DFT results

Within r2SCAN+rVV10, a T-phase (P42/nmc) HfO2 (100) film with 8 layers of metal ions and vacuum on both sides (indexed in a 3.6 × 3.6 × 5.2 Å basis, double-sided HF adsorption, 1 per side per 37 Å² cell) (remark: not checked against measurements; it may have no barrier to the lower form; sensitive to the arrangement of H; only metastable) is found to have a magnitude of the vacuum-level step across the film of 0.01 eV. Within PBEsol on r2SCAN+rVV10 geometries, a freestanding (111)-oriented film of cubic ZrO2 (P-43m, 5 cation layers thick) (1 HF(ads) per side per cell, cell area 45 Å²) (remark: not checked against measurements; the film left that phase as it relaxed, and what it became depends on the search; sensitive to the arrangement of H) is found to have a magnitude of the vacuum-level step across the film of 0.01 eV. a substrate-free Hf0.5Zr0.5O2 film 6 cation layers thick, cut parallel to the (010) plane of the monoclinic P21/c crystal (interleaved Hf and Zr planes, top and bottom surfaces each with 1 H2O adsorbed per 27 Å² cell) was studied in HSE06 on r2SCAN+rVV10 geometries (remark: not checked against measurements; sensitive to the arrangement of H), where its magnitude of the vacuum-level step across the film equals 0.23 eV and its change in ionization potential relative to the bare film (from the bulk VBM, averaged over both surfaces) equals -1.20 eV.